Ti2WHf3 (P4/mmm, no. 123) by vdW-DF-cx (remark: doubtful: it includes the strain energy of another functional's geometry) -> E_form 0.14 eV atom⁻¹
ZrW2HfC4 (C2/m, no. 12) by vdW-DF2 -> DOS near EF (about ±0.2 eV) 0.322 states/eV per atom
KGdRu2O6 (P4/mmm, no. 123) by LAK (remark: doubtful: it includes the strain energy of another functional's geometry) -> E_form -1.94 eV atom⁻¹
Co5Pt2PdNi2 (P4/mmm) by EAM (force field) -> lowest optical phonon frequency at Γ (imaginary shown as negative) 51.55 cm-1
Al5N2As2Sb (R3m) by vdW-DF-cx (remark: doubtful: it includes the strain energy of another functional's geometry) -> E_form -0.39 eV atom⁻¹
PbMgSe2 (Pmc21, no. 26) by r2SCAN meta-GGA -> optical absorption threshold at 10 per micron 2.788 eV, R(589 nm) 23.43 %, refractive index at 589 nm 2.876, imaginary refractive index (589 nm) 0.000, refractive index at 193 nm 1.509, imaginary refractive index (193 nm) 1.518
HfIrFeB2 (I-4m2, no. 119) by MACE-MPA-0 (machine-learned potential) -> c44 121.0 GPa, Poisson's ratio νH in the Hill approximation 0.292, polycrystalline longitudinal elastic wave velocity vl 5.314 km s⁻¹, vt (polycrystal) 2.883 km s⁻¹, elastic Debye temperature θD 427.3 K
Ca4PtAg (C2/c, no. 15) by r2SCAN meta-GGA -> volume 30.0 Å³/atom
Hf2PdSi2 (P4/mbm, no. 127) by DFT-LDA -> DOS near EF (about ±0.2 eV) 0.351 states/eV per atom
Ni5AlSe2 (I4/mmm, no. 139), +1.5% biaxial strain in the (001) plane by r2SCAN+rVV10 -> DOS near EF (about ±0.2 eV) 0.553 states/eV per atom, strain energy per atom 2.860 meV atom⁻¹, mean in-plane normal stress in the tension-positive convention 2.125 GPa
La2Pd2Au3 (C2/m) by MACE-MPA-0 (machine-learned potential) -> E_form -0.79 eV atom⁻¹
CdSnZnSe3 (P3m1, no. 156) by PET-OMat-S (machine-learned potential) (remark: without LO-TO splitting) -> ω_max(Γ) 162 cm-1
Sn2TiO4 (P42/mbc) by vdW-DF3-opt2 -> volume 15.5 Å³/atom
BeSe2 (Pnnm, no. 58), at 2 GPa by r2SCAN meta-GGA -> calculated min. direct gap 0.762 eV
Ta2Cr2AlC3 (P63/mmc, no. 194), +1% biaxial strain in the (0001) plane by DFT-LDA -> DOS near EF (about ±0.4 eV) 0.564 states/eV per atom, DOS spin polarization near EF 5.50 %, largest atomic spin magnetic moment 0.526 Bohr magnetons
CaFeC (P4/nmm, no. 129) by r2SCAN meta-GGA -> E_form -0.02 eV atom⁻¹
C12H9NOS2 (P21/c, no. 14) by PBEsol+D3(BJ) -> hole conductivity effective mass (directional harmonic mean) 1.936 m₀
ScCu2Zn (Pm-3m, no. 221) by OFR2 (remark: doubtful: it includes the strain energy of another functional's geometry) -> relative energy E_rel (reference: Fm-3m ordering) 58.37 meV atom⁻¹
AuScO2 (R-3m, no. 166), on the lattice of AgScO2 by B3LYP -> bulk modulus K 136 GPa
SiCl2F3I (Cmce, no. 64), at 0.5 GPa by r2SCAN+D3(BJ) -> hole conductivity effective mass (directional harmonic mean) 1.298 m₀
Cd2HfTiO6 (R3, no. 146), +3% uniaxial strain along [0001] by N12 -> CBM effective mass 1.08 m₀
TaZnCd2In3 (C2/m, no. 12), on the lattice of VZnCd2In3 by SOGGA -> DOS near EF (about ±0.2 eV) 0.246 states/eV per atom
SiI3At (Pmn21, no. 31) by r2SCAN+D3(BJ) -> hole conductivity effective mass (directional harmonic mean) 1.051 m₀
Li2Ga2SiS6 (Cc) by r2SCAN meta-GGA -> calculated min. direct gap 3.015 eV